Crystal, System, Theory, Remark, Result
dissociation of adsorbed RuO4 into adsorbed RuO3 and O on the Al/Ru-terminated RuAl(110) surface, -, harmonic transition-state theory on optB88-vdW//rev-vdW-DF2, the same calculation in rev-vdW-DF2 missed its lab check on barriers; it probably has a faster way to split; further bonds break past the saddle, "base-10 logarithm of the forward reaction rate constant in s⁻¹ at 200 °C 10.4; base-10 logarithm of the forward reaction rate constant in s⁻¹ at 300 °C 11.0; base-10 logarithm of the forward reaction rate constant in s⁻¹ at 400 °C 11.4; common logarithm of the rate constant of the back reaction in s⁻¹ per site, at 300 °C and unit coverages 10.6; log10 of the reaction probability per incident gas molecule at 300 °C 0.0"
reaction Rh(acac)(cod)* + O* → Rh(CH3C(O)CHC(CH2)O)(cod)* + OH* on Rh(111) precovered with 7.6 O per nm², "1.57 nm² cell, acac: acetylacetonate, cod: 1,5-cyclooctadiene", harmonic transition-state theory on RPBE//rev-vdW-DF2, "the layer rearranges into a higher form than its reference, and a lower one may exist; the layer has a lower arrangement that the search missed; the search may have missed a lower arrangement of the layer; may be too fast, as any rise to the separated fragments isn't counted", "200 °C forward rate constant per site at unit coverages, log10(k/s⁻¹) -5.1; 300 °C forward rate constant per site at unit coverages, log10(k/s⁻¹) -2.0; 400 °C forward rate constant per site at unit coverages, log10(k/s⁻¹) 0.1"
NH3* + F* -> NH2* + HF* on Pt (111), -, harmonic transition-state theory on optB88-vdW//rev-vdW-DF2, the same calculation in rev-vdW-DF2 missed its lab check on barriers; a lower minimum lies just before the saddle, "200 °C forward rate constant per site at unit coverages, log10(k/s⁻¹) 7.7; 300 °C forward rate constant per site at unit coverages, log10(k/s⁻¹) 8.5; 400 °C forward rate constant per site at unit coverages, log10(k/s⁻¹) 9.1"
reaction Co(iPr-amd)2* → Co(CH3CH(CH3)NC(CH2)NCH(CH3)CH3)(iPr-amd)* + H* on Si-terminated CoSi2(111) precovered with 0.7 iPr-amd per nm², "1.49 nm² cell, iPr-amd: N,N'-diisopropylacetamidinate", harmonic transition-state theory on r2SCAN+rVV10//rev-vdW-DF2, "the same calculation in rev-vdW-DF2 missed its lab check on clean surfaces' barriers; the barrier may be far too high, as the path may not begin at the reactant's lowest pose; may be too fast, as any rise to the separated fragments isn't counted; may be bound too weakly, as this method favours another spin", "base-10 logarithm of the forward reaction rate constant in s⁻¹ at 200 °C -0.3; base-10 logarithm of the forward reaction rate constant in s⁻¹ at 300 °C 2.8; base-10 logarithm of the forward reaction rate constant in s⁻¹ at 400 °C 5.0; log10 of the reactive sticking coefficient at 300 °C, neglecting site blocking by the layer -8.1"
HCOOH* dissociation to COOH* + H* on CH2CHCH2/Ru(0001) with 2.9 CH2CHCH2 species/nm², 1.02 nm² cell, harmonic transition-state theory on RPBE//rev-vdW-DF2, -, "base-10 logarithm of the forward reaction rate constant in s⁻¹ at 200 °C 4.2; base-10 logarithm of the forward reaction rate constant in s⁻¹ at 300 °C 5.6; base-10 logarithm of the forward reaction rate constant in s⁻¹ at 400 °C 6.6; common logarithm of the rate constant of the back reaction in s⁻¹ per site, at 300 °C and unit coverages 3.3"
H transfer to the surface (N(CH3)2* → CH3NCH2* + H*) on the Al-terminated Al3Ti(110) slab with a preadsorbed C layer of 11.4 atoms nm⁻², 1.4 nm² cell, harmonic transition-state theory on RPBE//rev-vdW-DF2, "the surface itself rearranges; an adsorbed state may be short-lived; the barrier may be too high, as the path starts above the reactants' lowest state; may include a further rebuilding of the surface", base-10 logarithm of the forward reaction rate constant in s⁻¹ at 200 °C 2.2; base-10 logarithm of the forward reaction rate constant in s⁻¹ at 300 °C 4.2; base-10 logarithm of the forward reaction rate constant in s⁻¹ at 400 °C 5.6
the reaction CH3CH2OH* → CH3CHOH* + H* on Ir(111) precovered with 1.9 (MeCp) per nm², 1.61 nm² cell, harmonic transition-state theory on rev-vdW-DF2, this method missed its lab check on clean surfaces' barriers, "base-10 logarithm of the forward reaction rate constant in s⁻¹ at 200 °C 7.2; base-10 logarithm of the forward reaction rate constant in s⁻¹ at 300 °C 8.2; base-10 logarithm of the forward reaction rate constant in s⁻¹ at 400 °C 8.9; common logarithm of the rate constant of the back reaction in s⁻¹ per site, at 300 °C and unit coverages 6.6"
the reaction CH3CH2I* → CH3CHI* + H* on Mo(110) precovered with 4.5 N(CH3)2 per nm², 1.12 nm² cell, harmonic transition-state theory on rev-vdW-DF2, "this method missed its lab check on clean surfaces' barriers; the program warned about an electronic state; the layer rearranges into a higher form than its reference, and a lower one may exist; may be too fast, as any rise to the separated fragments isn't counted; a reactant or product has no intact minimum; further bonds break past the saddle", base-10 logarithm of the forward reaction rate constant in s⁻¹ at 200 °C -6.9; base-10 logarithm of the forward reaction rate constant in s⁻¹ at 300 °C -3.7; base-10 logarithm of the forward reaction rate constant in s⁻¹ at 400 °C -1.4